First-principles data

alpha-quartz silicon(IV) oxide [P3221], C dopant on an O site adjacent to a N dopant on an O site, charge 0, spin 1/2, about C1 symmetry, nucleus: C with 1 N at 1.45 Å and 2 Si at 1.86 to 1.87 Å, part of the defect and with the most spin | r2SCAN on HSE06 geometries | Voronoi spin population of the atom: 0.669 electrons
4H-carborundum, B dopant on a C site adjacent to an O dopant on a C site, 4H polytype, charge 0, spin 1/2, on the hexagonal site of C and the quasi-cubic site of C, about Cs symmetry, nucleus: Si with 4 C at 1.88 to 1.89 Å, 2.91 Å from the atom with the most spin | r2SCAN on HSE06 geometries | Voronoi spin population of the atom: 0.028 electrons
diamond cubic Si [Fd-3m], Nb on Si's site, charge 0, spin 1/2, about D2d symmetry, nucleus: Si with 4 Si at 2.34 to 2.36 Å, 3.88 Å from the atom with the most spin, mean of 8 alike | PBEsol on HSE06 geometries | Voronoi spin population of the atom: 0.012 electrons
monoclinic hafnium dioxide, B in an interstitial position, charge -2, spin 1/2, about C1 symmetry, nucleus: Hf with 7 O at 2.05 to 2.24 Å, 4.72 Å from the atom with the most spin | PBEsol on HSE06 geometries (remark: this charge is never the stable one) | Voronoi spin population of the atom: 0.010 electrons
sinoite (disilicon dinitride oxide), C dopant on a N site adjacent to a vacant O site, charge 0, spin 1/2, about C1 symmetry, nucleus: Si with 1 O at 1.63 Å, 2 N at 1.72 Å and 1 C at 1.82 Å, 1.82 Å from the atom with the most spin | r2SCAN on HSE06 geometries | Voronoi spin population of the atom: 0.010 electrons
beta-Si3N4 [P63/m], C on N's site next to C on Si's site, charge 0, spin 1/2, on the N site with 3 Si at a mean 1.73 Å, about Cs symmetry, nucleus: C with 1 C at 1.55 Å and 2 Si at 1.86 Å, part of the defect and with the most spin | r2SCAN on HSE06 geometries | Voronoi spin population of the atom: 0.746 electrons
HfZrO4 (hafnium zirconate) [Pc], F dopant on an O site adjacent to a vacant O site, polar orthorhombic phase, Hf and Zr in alternate (001) planes, charge 0, spin 1/2, on the O site with 2 Hf and 1 Zr at a mean 2.11 Å and the O site with 2 Hf and 2 Zr at a mean 2.19 Å, about C1 symmetry, nucleus: F with 2 Hf at 2.19 to 2.28 Å, 1 Zr at 2.31 Å and 1 O at 2.50 Å, part of the defect, 5.12 Å from the atom with the most spin | HSE06 hybrid DFT | Voronoi spin population of the atom: 0.006 electrons
baddeleyite (zirconium oxide), oxygen divacancy, charge -1, spin 1/2, on the O site with 4 Zr at a mean 2.21 Å and the O site with 4 Zr at a mean 2.21 Å, about Ci symmetry, nucleus: O with 3 Zr at 2.06 to 2.12 Å, 2.06 Å from the atom with the most spin, mean of 2 alike | r2SCAN on HSE06 geometries | Voronoi spin population of the atom: 0.013 electrons